Simulation summary

Formula & Symmetry & Method & Remark & Electron effective mass [mₑ] \\
\hline
trigonal Zn$_3$Be$_3$Se$_5$Te & P3m1, #156 & TASK & - & 0.22 \\
hexagonal RbBaSb & P6$_3$/mmc, #194 & hybrid DFT (HSE06) & - & 0.21 \\
ordered Al$_{0.5}$In$_{0.5}$GaO$_{3}$ & Cm & rVV10 & - & 0.23 \\
monoclinic Sc$_5$InN$_6$ & P2/m, #10 & optPBE-vdW & - & 0.30 \\
monoclinic AlSiS$_3$ & C2/m, #12 & rVV10 & - & 0.46 \\
tetragonal Na$_2$CaMgAs$_2$ & P-4m2, #115 & DFT (r2SCAN) & - & 0.17 \\
AgZnInS3 & Cm & DFT (r2SCAN) & - & 0.15 \\
tetragonal LiAgB$_2$O$_4$ & I-4, #82 & DFT-PBEsol & - & 0.55 \\
hexagonal CsCdP & P6$_3$/mmc, #194 & DFT (r2SCAN) & - & 0.08 \\
monoclinic MgCdHg$_2$S$_4$ & Pm, #6 & DFT-PBEsol & - & 0.10 \\
Fr2LiScBr2Cl4 & I4/mmm & DFT (r2SCAN) & doubtful & 2.93 \\
rhombohedral GaAl$_3$BAs$_5$ & R3m, #160 & AM05 & doubtful: the gap is so narrow that the bands may be inverted & 0.08 \\
trigonal ScGa$_4$AlSb$_6$ & P3m1, #156 & DFT-PBEsol & doubtful & 0.28 \\
AlScCu$_{2}$Se$_{4}$ & No. 121 & DFT-PBEsol & - & 0.93 \\
rhombohedral BaSrTe$_2$ & R3m, #160 & MGGAC & - & 0.55 \\
monoclinic HgMgZnS$_3$ & Cm, #8 & DFT-PBEsol & - & 0.13 \\
Mg2GeS4 & I-42m & DFT-PBEsol & - & 0.31 \\
tetragonal CaGeTe$_2$ & P4/mmm, #123 & DFT (LDA) & - & 0.08 \\
rhombohedral Hf$_2$PtSe$_6$ & R-3, #148 & rVV10 & - & 0.60 \\
tetragonal AlBAs$_2$ & P-4m2, #115 & DFT (LDA) & doubtful & 0.42 \\
BaSrCdMoO6 & F-43m & DFT-PBEsol & - & 1.93 \\
tetragonal Cu$_2$CdTiS$_4$ & I-42m, #121 & DFT-PBEsol & - & 0.82 \\
rhombohedral BaSr$_2$Tl$_4$O$_9$ & R32, #155 & DFT-PBEsol & doubtful: the gap is so narrow that the bands may be inverted & 0.32 \\
trigonal MgTiTeO$_6$ & P312, #149 & DFT (r2SCAN) & - & 0.74 \\